α-quartz silicon dioxide, missing Si atom, charge -4 by DFT (r2SCAN) => Bader charge of one O atom 4.8 Å from the defect center (lower value of the 2 types at that distance) -1.62 e, Bader charge of one O atom 4.8 Å from the defect center (higher value of the 2 types at that distance) -1.56 e, Bader charge of one Si atom 5.2 Å from the defect center 3.21 e, Bader charge of one O atom 5.7 Å from the defect center -1.61 e, Bader charge of one O atom 5.9 Å from the defect center -1.60 e, Bader charge of one Si atom 6.0 Å from the defect center 3.18 e